First-principles data

With DFT-PBEsol, we obtain for hexagonal BaSrV$_2$O$_6$ [P-6m2, no. 187] (on the lattice of BaSrMn2O6) a mean distance to the nearest neighbour of 2.097 Å and a mean distance from the V site to its 6 nearest neighbours of 1.928 Å.
With DFT-PBEsol, we obtain for monoclinic In$_4$NPAs$_2$ [Cm, no. 8] (+2.4% biaxial strain in the (001) plane, other dimensions held) a mean distance to the nearest neighbour of 2.415 Å, a shortest distance from As to its first shell of neighbours of 2.590 Å and a longest distance from As to its first shell of neighbours of 2.717 Å.
With DFT-PBEsol, we obtain for monoclinic PbGa$_9$ [C2, no. 5] (on the lattice of PbSi9) a mean distance to the nearest neighbour of 2.576 Å and a mean distance from the Ga site to its first shell of neighbours of 2.700 Å.
With DFT-PBE, we obtain for monoclinic Cd$_5$Pb$_3$Te$_8$ [Cm, no. 8] (on the lattice of Cd5Hg3Te8) a mean distance to the nearest neighbour of 2.876 Å and a mean distance from the Pb site to its 4 nearest neighbours of 3.155 Å.
Calculations on tetragonal HfZrSi$_2$O$_8$ [I-4, no. 82] (on the lattice of HfZrGe2O8) with DFT-PBE yield a mean distance to the nearest neighbour of 1.779 Å and a mean distance from the Si site to its 4 nearest neighbours of 1.694 Å.
With DFT (LDA), we obtain for monoclinic CoCdSb$_2$S$_2$ [Pm, no. 6] (-3% biaxial strain in the (001) plane, other dimensions held) a mean distance to the nearest neighbour of 2.352 Å, a shortest distance from Cd to its first shell of neighbours of 2.518 Å and a longest distance from Cd to its first shell of neighbours of 2.829 Å.
With DFT-PBEsol, we obtain for monoclinic ScGa$_2$Y$_3$N$_6$ [Cm, no. 8] (on the lattice of ScGa2In3N6) a mean distance to the nearest neighbour of 2.011 Å and a mean distance from the Y site to its 4 nearest neighbours of 2.184 Å.
Calculations on trigonal CrMoN$_2$ [P-3m1, no. 164] (on the lattice of NbMoN2) with DFT-PBEsol yield a mean distance to the nearest neighbour of 2.158 Å and a mean distance from the Cr site to its 6 nearest neighbours of 2.130 Å.
With DFT-PBEsol, we obtain for MoSiC2 [P63mc] (+2% biaxial strain in the (10-10) plane, other dimensions held) a mean distance to the nearest neighbour of 1.949 Å, a shortest distance from Si to its first shell of neighbours of 1.887 Å and a longest distance from Si to its first shell of neighbours of 1.991 Å.
Calculations on monoclinic CoNiCuSn [P2$_1$/m, no. 11] (+1.5% uniaxial strain along [001], other dimensions held) with DFT-PBE yield a mean distance to the nearest neighbour of 2.576 Å, a shortest distance from Ni to its first shell of neighbours of 2.549 Å and a longest distance from Ni to its first shell of neighbours of 2.954 Å.
Calculations on tetragonal WO$_3$ [P-42$_1$m, no. 113] (+1.5% uniaxial strain along [110], other dimensions held) with DFT-r2SCAN yield a mean distance to the nearest neighbour of 1.784 Å, a shortest distance from W to its first shell of neighbours of 1.764 Å and a longest distance from W to its first shell of neighbours of 2.151 Å.
With DFT-PBE, we obtain for LaMn2Ge2 [I4/mmm] (-4.5% biaxial strain in the (001) plane, other dimensions held) a mean distance to the nearest neighbour of 2.525 Å, a shortest distance from La to its first shell of neighbours of 3.068 Å and a longest distance from La to its first shell of neighbours of 3.390 Å.
With DFT-PBEsol, we obtain for rhombohedral Mn$_3$FeSi$_4$ [R3, no. 146] (+1.5% shear strain between [1-100] and [0001]) a mean distance to the nearest neighbour of 2.257 Å, a shortest distance from Si to its first shell of neighbours of 2.244 Å and a longest distance from Si to its first shell of neighbours of 2.777 Å.
Calculations on tetragonal MoCu [P4/nmm, no. 129] (on the lattice of TiCu) with DFT-PBEsol yield a mean distance to the nearest neighbour of 2.536 Å and a mean distance from the Mo site to its 14 nearest neighbours of 2.810 Å.
With DFT-PBEsol, we obtain for orthorhombic GeSiO$_4$ [C222$_1$, no. 20] (+1% biaxial strain in the (010) plane, other dimensions held) a mean distance to the nearest neighbour of 1.648 Å, a shortest distance from Si to its first shell of neighbours of 1.628 Å and a longest distance from Si to its first shell of neighbours of 1.630 Å.
With DFT-r2SCAN, we obtain for Cs4Ge3S3 [Fmm2] (on the lattice of Cs4Si3S3) a mean distance to the nearest neighbour of 2.810 Å and a mean distance from the Ge site to its first shell of neighbours of 2.368 Å.